- amorphous In-Zn-O with In:Zn = 1:2, O atom (bonded to 2 In and 2 Zn; 2.85 Å from the defect) (the lower in coupling of 2 such) at an O vacancy with two H 4.1 and 4.2 Å away (charge 0; as two H on metals; the missing O was bonded to 4 In; the metals nearest to the vacant site are In at 2.3 Å, In at 2.6 Å, In at 2.6 Å, In at 2.8 Å and Zn at 3.0 Å): HSE06 on r2SCAN geometries (remark: such values missed their lab check; a learned potential made the glass) ¹⁷O quadrupole coupling C_Q (eQV_zz/h) 2.38 MHz
- a-InGaZnO (In:Ga:Zn = 1:3:6), O atom (bonded to 2 Ga and 1 Zn; 3.44 Å from the defect) at interstitial H (charge -1; as H on metal; nearest metals Zn at 1.7 Å, Zn at 1.7 Å, Ga at 2.9 Å, Zn at 3.1 Å and Ga at 3.4 Å): LAK on r2SCAN geometries (remark: such values missed their lab check; a learned potential made the glass; usually not the lowest form at this charge) ¹⁷O quadrupole coupling C_Q (eQV_zz/h) 4.99 MHz
- a-InGaZnO (In:Ga:Zn = 3:2:1), O atom (bonded to 2 In and 2 Zn; 3.75 Å from the defect) at interstitial H (charge -1; as H on metal; nearest metals Ga at 1.6 Å, Zn at 1.8 Å, Ga at 2.9 Å, Ga at 3.2 Å and In at 3.4 Å): r2SCAN (remark: such values missed their lab check; a learned potential made the glass; usually not the lowest form at this charge) ¹⁷O quadrupole coupling C_Q (eQV_zz/h) -2.27 MHz, asymmetry η_Q of the quadrupole coupling tensor 0.21
- amorphous In-Ga oxide (In:Ga = 1:2), O atom (bonded to 2 In and 1 Ga; 2.77 Å from the defect) at an O vacancy holding one H (charge -1; as H on metal; the missing O was bonded to 2 In and 1 Ga; nearest metals Ga at 1.6 Å, In at 2.4 Å, In at 2.5 Å, Ga at 3.2 Å and Ga at 3.4 Å): LAK on r2SCAN geometries (remark: such values missed their lab check; a learned potential made the glass; metals trap two of the electrons, and in HSE06 such forms are almost never as stable as charge +1; includes a lasting rearrangement of the glass) ¹⁷O quadrupole coupling C_Q (eQV_zz/h) 4.77 MHz
- amorphous InGaZnO4 (cooled at 270 K/ps), O atom (bonded to 2 In and 1 Ga; 2.90 Å from the defect) at an O vacancy with one H 2.7 Å away (charge -1; as H on metal; the missing O was bonded to 1 In, 1 Ga and 1 Zn; the metals nearest to the vacant site are In at 1.3 Å, Ga at 1.6 Å, Zn at 2.7 Å, In at 3.1 Å and Ga at 3.4 Å): r2SCAN (remark: such values missed their lab check; a learned potential made the glass; metals trap two of the electrons, and in HSE06 such forms are almost never as stable as charge +1) ¹⁷O quadrupole coupling C_Q (eQV_zz/h) 4.28 MHz, asymmetry η_Q of the quadrupole coupling tensor 0.27
- amorphous Ga-Zn oxide (Ga:Zn = 1:1), O atom (bonded to 1 Ga and 3 Zn; to 1 Ga and 2 Zn without the defect; 3.02 Å from the defect) at an O vacancy holding two H (charge 0; as two H on metals; the missing O was bonded to 2 Ga and 1 Zn; nearest metals Ga at 1.7 Å, Ga at 2.9 Å, Ga at 3.1 Å, Zn at 3.6 Å and Ga at 3.7 Å): LAK on r2SCAN geometries (remark: such values missed their lab check; a learned potential made the glass; includes a lasting rearrangement of the glass) ¹⁷O quadrupole coupling C_Q (eQV_zz/h) 2.96 MHz
- amorphous In-Ga-O with In:Ga = 2:1, O atom (bonded to 3 In and 1 Ga; to 2 In and 1 Ga without the defect; 3.42 Å from the defect) at an O vacancy holding one H (charge -1; as H on metal; the missing O was bonded to 3 In and 1 Ga; nearest metals In at 1.9 Å, Ga at 2.1 Å, In at 2.1 Å, In at 2.6 Å and In at 3.3 Å): LAK on r2SCAN geometries (remark: such values missed their lab check; a learned potential made the glass; the structure isn't a minimum in HSE06; it may ionize in a larger cell; metals trap two of the electrons, and in HSE06 such forms are almost never as stable as charge +1) ¹⁷O quadrupole coupling C_Q (eQV_zz/h) 2.78 MHz
- amorphous In-Ga-O with In:Ga = 1:1, O atom (bonded to 3 Ga at 1.85 to 2.05 Å), quenched sample no. 7, free of defects: HSE06 on r2SCAN geometries (remark: such values missed their lab check; a learned potential made the glass) ¹⁷O quadrupole coupling C_Q (eQV_zz/h) 5.37 MHz